{"formula": "Ba₂CrO₆Sb", "sg": "#225", "xc": "r²SCAN+U", "conduction-band effective mass [m0]": 0.59}
{"formula": "CsSrIrH6", "sg": "P312", "xc": "r²SCAN", "conduction-band effective mass [m0]": 0.67}
{"formula": "AgTaF6", "sg": "R-3", "xc": "r²SCAN", "conduction-band effective mass [m0]": 4.20}
{"formula": "Cl₇SeTa₃", "sg": "#156", "xc": "r²SCAN+rVV10", "conduction-band effective mass [m0]": 2.80}
{"formula": "Al₂Br₈In", "sg": "#12", "xc": "r²SCAN+rVV10", "conduction-band effective mass [m0]": 5.40}
{"formula": "K₃LaPr₂Te₆", "sg": "#12", "xc": "r²SCAN+rVV10", "conduction-band effective mass [m0]": 0.51}
{"formula": "Bi₃O₇Sb", "sg": "#2", "xc": "r²SCAN", "conduction-band effective mass [m0]": 0.86}
{"formula": "C16H6O8Pb2", "sg": "C2/m", "xc": "r²SCAN+rVV10", "conduction-band effective mass [m0]": 0.98}
{"formula": "C₇H₇BrO", "sg": "#4", "xc": "r²SCAN+rVV10", "conduction-band effective mass [m0]": 1.70}
{"formula": "cubic potassium hexabromotellurate", "xc": "r²SCAN+rVV10", "conduction-band effective mass [m0]": 0.38}
{"formula": "Cs2RbMgI5", "sg": "Immm", "xc": "r²SCAN+rVV10", "conduction-band effective mass [m0]": 0.41}
{"formula": "Au₂K₂Se₄U", "sg": "#12", "xc": "r²SCAN+rVV10", "conduction-band effective mass [m0]": 2.10}
{"formula": "Cl₂H₂MgMnO₂", "sg": "#156", "xc": "r²SCAN+U+rVV10", "conduction-band effective mass [m0]": 0.41}
{"formula": "Ca₃F₂Pb", "sg": "#63", "xc": "r²SCAN", "conduction-band effective mass [m0]": 0.47}
{"formula": "Br₆K₂Mo", "sg": "#87", "xc": "r²SCAN+U+rVV10", "conduction-band effective mass [m0]": 4.30}
{"formula": "CuNaNpTe₃", "sg": "#63", "xc": "r²SCAN+rVV10", "conduction-band effective mass [m0]": 3.60}
{"formula": "indium tellurate", "sg": "#136", "xc": "r²SCAN", "conduction-band effective mass [m0]": 0.23}
{"formula": "barium arsenide", "sg": "#122", "xc": "r²SCAN+rVV10", "conduction-band effective mass [m0]": 0.53}
{"formula": "CaGa₂O₆V", "sg": "#15", "xc": "r²SCAN+U", "conduction-band effective mass [m0]": 14.00}
{"formula": "Cl₅GeK₂Li", "sg": "#36", "xc": "r²SCAN+rVV10", "conduction-band effective mass [m0]": 2.20}
{"formula": "C₁₃H₁₄CdCl₂N₂", "sg": "#13", "xc": "r²SCAN+rVV10", "conduction-band effective mass [m0]": 1.40}
{"formula": "HO₈Se₂Tl₃", "sg": "#8", "xc": "r²SCAN", "conduction-band effective mass [m0]": 1.60}
{"formula": "U₂CmO₆", "sg": "#9", "xc": "r²SCAN+U", "conduction-band effective mass [m0]": 17.00}
{"formula": "Ca2CuFeO3Se", "sg": "P4/nmm", "xc": "r²SCAN", "conduction-band effective mass [m0]": 14.00}
{"formula": "C₆H₂O₂F₄", "sg": "#14", "xc": "r²SCAN+rVV10", "conduction-band effective mass [m0]": 0.61}
{"formula": "C₆H₈N₂O₆", "sg": "#15", "xc": "r²SCAN+rVV10", "conduction-band effective mass [m0]": 5.30}
{"formula": "O₆RuY₂", "sg": "#14", "xc": "r²SCAN", "conduction-band effective mass [m0]": 1.60}
{"formula": "CdO₄Pu", "sg": "#65", "xc": "r²SCAN", "conduction-band effective mass [m0]": 3.60}
{"formula": "Cl₆ReTl₂", "sg": "#225", "xc": "r²SCAN+rVV10", "conduction-band effective mass [m0]": 1.60}
{"formula": "α-ZnC₂O₄·2H₂O", "xc": "r²SCAN+rVV10", "conduction-band effective mass [m0]": 2.70}
{"formula": "Na2LiPaS4", "sg": "P2/m", "xc": "r²SCAN", "conduction-band effective mass [m0]": 8.80}
{"formula": "Ba3Tb2IrO9", "sg": "P-3m1", "xc": "r²SCAN", "conduction-band effective mass [m0]": 2.40}